Simulation summary

According to vdW-DF-cx, GeTiO3 [Pm-3m] has a shear modulus (Hill average) of 89.07 GPa, a Young's modulus (Hill average) of 231.7 GPa, an elastic constant C11 of 339.8 GPa, an elastic constant C12 of 120.5 GPa and an elastic constant C44 of 77.48 GPa.

At the MACE-MPA-0+D3(BJ) (machine-learned potential) level, In2GaScSb4 [No. 156] shows a shear modulus (Hill average) of 10.26 GPa, a Young's modulus (Hill average) of 28.62 GPa, an elastic constant C11 of 61.72 GPa, an elastic constant C12 of 34.39 GPa, an elastic constant C13 of 34.24 GPa and an elastic constant C33 of 84.61 GPa.

According to PET-OMAD-S (machine-learned potential), Pt3Li [No. 221] has a shear modulus (Hill average) of 101.7 GPa, a Young's modulus (Hill average) of 262.1 GPa, an elastic constant C11 of 299.7 GPa, an elastic constant C12 of 160.5 GPa, an elastic constant C44 of 131.0 GPa and a Poisson's ratio (Hill average) of 0.289.

At the optB88-vdW level, MoSSe [No. 156] shows a shear modulus (Hill average) of 29.75 GPa, a Young's modulus (Hill average) of 73.68 GPa, an elastic constant C11 of 146.5 GPa, an elastic constant C12 of 6.10 GPa, an elastic constant C13 of 28.30 GPa and an elastic constant C33 of 47.61 GPa.

At the GFN1-xTB (tight binding) level, ScGa3N4 [No. 221] shows a shear modulus (Hill average) of 92.11 GPa, a Young's modulus (Hill average) of 206.3 GPa, an elastic constant C11 of 245.4 GPa, an elastic constant C12 of 12.93 GPa, an elastic constant C44 of 78.81 GPa and a Poisson's ratio (Hill average) of 0.120.

At the LDA level, NaBiF4 [R-3m] shows a shear modulus (Hill average) of 28.11 GPa, a Young's modulus (Hill average) of 72.74 GPa, an elastic constant C11 of 128.2 GPa, an elastic constant C12 of 57.95 GPa and an elastic constant C13 of 33.79 GPa.

According to PBEsol, Ga2AlSb3 [No. 156] has a shear modulus (Hill average) of 30.34 GPa, a Young's modulus (Hill average) of 76.34 GPa, an elastic constant C11 of 98.68 GPa, an elastic constant C12 of 33.49 GPa and an elastic constant C13 of 26.27 GPa.

In experiments on unstrained SnO2 (P42/mnm), the shear modulus is 98 GPa (polycrystal, 293 K) and the Young's modulus is 230 GPa (typical, dense ceramic). According to vdW-DF-cx, fluorite-type SnO2 (constrained to the ZrO2 lattice) has a shear modulus (Hill average) of 62.78 GPa, a Young's modulus (Hill average) of 172.4 GPa, an elastic constant C11 of 519.5 GPa, an elastic constant C12 of 79.01 GPa and an elastic constant C44 of 17.16 GPa.